DFT results

## BaZnIn2Ge (space group Imm2)
r²SCAN results
free-carrier plasma frequency: 3.39 eV
root-mean-square Fermi velocity: 6.75 ×10⁵ m/s
electrical resistivity times electron MFP: 31.2 ×10⁻¹⁶ Ω m²
lowest Drude plasma frequency: 2.71 eV
largest principal plasma frequency: 4.03 eV
ρλ along the most favorable axis: 23.3 ×10⁻¹⁶ Ω m²